Calculated properties

According to r2SCAN + one-dimensional multiphonon theory with HSE06 coupling, the complex formed by substitutional S on the O site and an O vacancy in alpha-quartz silica (overall spin moment 1 μB when the defect charge is +1, 0 μB when it is 0, metastable arrangement when it is +1) (remark: one charge is never the lowest (negative U); depends on where the coupling is taken; such values missed their lab check badly, and real capture can be far faster) has a direct multiphonon hole capture cross-section at room temperature, charge state 0 of 6.7e-15 cm².